Compound; Case; Functional; Remark; Result
α-cristobalite SiO2(101) with 4.9 single silanols per nm²; "etch step (*O)SiF3 + CH2F2(g) → *OCH2F + SiF4(g) (CH2F2 breaking the last Si-O back bond; once the site has reacted with 2 HF), 1.63 nm² cell"; transition-state theory on rev-vdW-DF2//r²SCAN+rVV10; r2SCAN+rVV10 missed its lab check on barriers; "log10(r/s⁻¹) for barrier crossing per vacant site from the gas at 1 Torr and 25 °C -34.8; log10(r/s⁻¹) for barrier crossing per vacant site from the gas at 1 Torr and 250 °C -19.9; log10(r/s⁻¹) for barrier crossing per vacant site from the gas at 1 Torr and 600 °C -11.8; log₁₀[k(25 °C)/s⁻¹] for reaction from the adsorbed complex -29.5; log₁₀[k(250 °C)/s⁻¹] for reaction from the adsorbed complex -12.5; log₁₀[k(600 °C)/s⁻¹] for reaction from the adsorbed complex -3.4"
Si(001)-(2×1):H with a single P atom directly beneath the reaction site; "reaction Ge2H6(g) + H* → GeH3* + GeH4(g) (exchange with a surface group; the two bonds swap partners) at a surface Si atom, in-plane supercell area 2.36 nm²"; transition-state theory on RPBE//r²SCAN+rVV10; "not checked against measurements; a lower path may exist; its electronic state is in doubt"; "log10(rate/s⁻¹) per free site from the gas at 1 Torr, 400 °C -13.1; log10(rate/s⁻¹) per free site from the gas at 1 Torr, 600 °C -9.3; log10(rate/s⁻¹) per free site from the gas at 1 Torr, 800 °C -6.8; log10(rate/s⁻¹) per free site from the gas at 1 Torr, 1000 °C -5.1"
Si(100)-(2×1), with one Cl on each dimer atom; "etch step (*Ge)2(*GeCl)SiCl + HCl(g) → (*Ge)2SiCl2 + *GeHCl (HCl breaking the Si-Ge dimer bond; Ge in place of three of the site's Si neighbours), 1.18 nm² cell"; transition-state theory on ωB97M-V//r²SCAN+rVV10; r2SCAN+rVV10 missed its lab check on barriers; "log10(rate/s⁻¹) per free site, from the gas at 1 Torr and 25 °C -27.2; log10(rate/s⁻¹) per free site, from the gas at 1 Torr and 250 °C -14.4; log10(rate/s⁻¹) per free site, from the gas at 1 Torr and 600 °C -7.5; log10 of the rate coefficient in s⁻¹ for crossing the activation barrier from the adsorbed state, 25 °C -20.7; log10 of the rate coefficient in s⁻¹ for crossing the activation barrier from the adsorbed state, 250 °C -7.0"
bare α-Al2O3(0001); "etch step *AlCl + HCl(g) → *AlCl-Cl + H (on 1 O) (HCl splitting its H-Cl bond; once the site has reacted with 1 HCl), 1.37 nm² cell"; transition-state theory on ωB97M-V//r²SCAN+rVV10; "not checked against measurements; a barrierless path may exist"; "log10(rate/s⁻¹) per free site, from the gas at 1 Torr and 250 °C 1.7; log10(rate/s⁻¹) per free site, from the gas at 1 Torr and 600 °C 1.9; log10 of the rate coefficient in s⁻¹ for crossing the activation barrier from the adsorbed state, 25 °C -1.6; log10 of the rate coefficient in s⁻¹ for crossing the activation barrier from the adsorbed state, 250 °C 4.3; log10 of the rate coefficient in s⁻¹ for crossing the activation barrier from the adsorbed state, 600 °C 7.5"
Cl-terminated Ge(111) with one Cl per top-layer Ge atom; etch step (*Ge)3GeCl + HCl(g) → (*Ge)2GeCl2 + *GeH (HCl breaking the Ge-Ge back bond), 1.25 nm² slab cell; transition-state theory on HSE06-D3(BJ)//r²SCAN+rVV10; r2SCAN+rVV10 missed its lab check on barriers; "log10(rate/s⁻¹) per free site, from the gas at 1 Torr and 25 °C -39.3; log10(rate/s⁻¹) per free site, from the gas at 1 Torr and 250 °C -21.4; log10(rate/s⁻¹) per free site, from the gas at 1 Torr and 600 °C -11.7; log10 of the rate coefficient in s⁻¹ for crossing the activation barrier from the adsorbed state, 25 °C -33.1; log10 of the rate coefficient in s⁻¹ for crossing the activation barrier from the adsorbed state, 250 °C -14.4"
β-Si₃N₄(0001) slab covered with 6.0 F/nm² and 6.0 NH/nm²; etch step (*N)2(*NH)SiF + HF(g) → (*N)2SiF2···*NH2 (HF adding across the Si-N back bond (to *NH)), A_cell = 1.50 nm²; transition-state theory on HSE06-D3(BJ)//r²SCAN+rVV10 with a CCSD(T) cluster correction; r2SCAN+rVV10 missed its lab check on barriers; "log10(r/s⁻¹) for barrier crossing per vacant site from the gas at 1 Torr and 25 °C -18.2; log10(r/s⁻¹) for barrier crossing per vacant site from the gas at 1 Torr and 250 °C -9.4; log10(r/s⁻¹) for barrier crossing per vacant site from the gas at 1 Torr and 600 °C -4.7; log₁₀[k(25 °C)/s⁻¹] for reaction from the adsorbed complex -11.6"
4H-SiC(0001):H; reaction SiCl2(g) + H* → SiHCl2* (insertion in a surface bond) at a surface Si atom, in-plane supercell area 0.98 nm²; transition-state theory on RPBE//r²SCAN+rVV10; not checked against measurements; "log10(rate/s⁻¹) per free site from the gas at 1 Torr, 1100 °C -3.0; log10(rate/s⁻¹) per free site from the gas at 1 Torr, 1350 °C -2.2; log10(rate/s⁻¹) per free site from the gas at 1 Torr, 1600 °C -1.6"
bare Ag(111); etch step SF6(g) → 3 F (each on 2 Ag) + SF3 (near the surface, with no covalent bond to it), where the SF3 is held as a cation (SF6 breaking its S-F bond), 1.15 nm² cell; transition-state theory on r²SCAN+rVV10; "not checked against measurements; a structure isn't fully relaxed"; "log10(rate/s⁻¹) per free site, from the gas at 1 Torr and 25 °C 2.1; log10(rate/s⁻¹) per free site, from the gas at 1 Torr and 250 °C 3.1; log10(rate/s⁻¹) per free site, from the gas at 1 Torr and 600 °C 4.0; log10 of the rate coefficient in s⁻¹ for crossing the activation barrier from the adsorbed state, 25 °C 8.3; log10 of the rate coefficient in s⁻¹ for crossing the activation barrier from the adsorbed state, 250 °C 10.9; log10 of the rate coefficient in s⁻¹ for crossing the activation barrier from the adsorbed state, 600 °C 12.3"